DFT results

r2SCAN+rVV10 run on C10H15NO2S (space group P21) finished: energy separation between the two highest valence bands = 0.34 eV